Computed values

At the ωB97M-V//r2SCAN+rVV10 level, the etch step (*Si)2(*SiH)GeF + HF(g) → (*Si)2GeF2 + *SiH2 (HF breaking the Ge-Si dimer bond; Ge in place of the reacting Si atom) on Si(100)-(2×1):H with one H on each dimer atom (1.18 nm² cell) (remark: r2SCAN+rVV10 missed its lab check on barriers) shows an intrinsic barrier from the adsorbed state of 1.73 eV, a transition-state energy relative to the separated reactants of 1.28 eV and a transition-state energy relative to the final state, E_TS − E_FS of 2.02 eV.

At the HSE06-D3(BJ)//r2SCAN+rVV10 with a ωB97M-V cluster correction level, the etch step (*O)SiF3 + HF(g) + NH3(g) → *OH + NH3(g) + SiF4(g) (HF breaking the last Si-O back bond, with NH3 as the proton's relay; once the site has reacted with 1 HF) on a-SiO2 surface at a coverage of 4.1 F nm⁻² (at the Si that starts bonded to F at 1.56, F at 1.57, F at 1.57 and O at 1.61 Å, whose 1.61 Å bond breaks, 1.45 nm² cell) (remark: r2SCAN+rVV10 missed its lab check on barriers; a barrierless path may exist; a higher saddle may lie on the way; a lower adsorbed state, with the proton already passed, may exist; one patch of a glass that a learned potential made; one site of one small amorphous model; the saddle covers only a later part of the step; the surface is metastable, as it has a lower form) shows a ΔE‡ relative to the adsorbed reactants of 0.07 eV and an overall activation barrier including desorption (largest uphill energy difference from any state to a later one) of 1.03 eV.

According to rev-vdW-DF2//r2SCAN+rVV10, the reaction [C6H5N]H* + Hf(NEtMe)4 → [C6H5N]Hf(NEtMe)3* + HNEtMe (Hf(NEtMe)4 = tetrakis(ethylmethylamido)hafnium) at a full inhibitor layer of aniline (bound by aniline + OH* → C6H6N* + H2O; 4.2 per nm²), less one molecule per cell, on amorphous HfO2 surface bearing 6.7 OH groups per nm² (1.19 nm² cell) (remark: not checked against measurements; crowded by its periodic images; one patch of a glass that a learned potential made) has a transition-state energy relative to the adsorbed state of 1.07 eV.

At the HSE06-D3(BJ)//r2SCAN+rVV10 level, the etch step (*GeH)(*Si)2SiF + HF(g) → (*GeH)(*Si)SiF2 + *SiH (HF breaking the Si-Si back bond) on (2×1) Si0.5Ge0.5(100) with one hydrogen atom chemisorbed on each atom of the surface dimers (at the Si that starts bonded to F at 1.62, Si at 2.35, Si at 2.36 and Ge at 2.46 Å, whose 2.36 Å bond breaks, 1.22 nm² cell) (remark: r2SCAN+rVV10 missed its lab check on barriers; one random arrangement of the alloy) shows a ΔE‡ relative to the adsorbed reactants of 1.71 eV, a transition-state energy relative to the separated reactants of 1.37 eV and a back-reaction barrier of 2.12 eV.

At the rev-vdW-DF2//r2SCAN+rVV10 level, the reaction C2H4(g) → C2H4* (addition to dangling bonds; one C atom bonds to each site) at an atom of a step's edge and a top atom bonded to it (bare Si and bare C) on stepped 4H-SiC(000-1) surface with bilayer steps, H-terminated except at the reaction site (2.62 nm² cell) (remark: r2SCAN+rVV10 missed its lab check on barriers) shows a forward reaction barrier from the adsorbed state of 0.13 eV, a transition-state energy relative to the separated reactants of -0.19 eV, a reverse barrier height E_b,rev of 2.09 eV and a max(E_j − E_i) over all states i and later states j of the reaction path of 0.13 eV.

According to HSE06-D3(BJ)//r2SCAN+rVV10, the reaction CHO2* + H2O → HCOOH + OH* at a full inhibitor layer of HCOOH (bound by HCOOH + NH2* → CHO2* + NH3; 4.3 per nm²) on a-Si3N4 with 4.3 NH2/nm² and 4.3 NH/nm² (1.16 nm² cell) (remark: r2SCAN+rVV10 missed its lab check on layers' densities and losses; its edge-sharing tetrahedra may be unusually reactive; one patch of a glass that a learned potential made; the slab has a lower form) has a transition-state energy relative to the adsorbed state of 0.77 eV, a transition-state energy relative to the separated reactants of 0.29 eV, a ΔE_rxn (separated reactants → adsorbed products) of -0.23 eV, a reaction energy from the separated reactants to the separated products of -0.09 eV and an energy required to desorb the gaseous product of 0.14 eV.

At the RPBE//r2SCAN+rVV10 level, the ligand transfer F* + AlCl(CH3)2 → CH3* + AlFCl(CH3), which hands CH3 to a top Al atom (originally bonded to 2 O and 2 F) on fluorinated α-Al2O3 (0001) surface with an F coverage of 10.2 nm⁻² (1.37 nm² cell) (remark: r2SCAN+rVV10 missed its lab check on barriers; a higher saddle may lie on the way; the starting site has a lower form) shows an intrinsic barrier from the adsorbed state of 0.70 eV, a transition-state energy relative to the separated reactants of 0.03 eV, an energy barrier of the back reaction from the adsorbed products of 0.25 eV and a maximum energy climb along the path through desorption, from any state to a later one of 0.70 eV.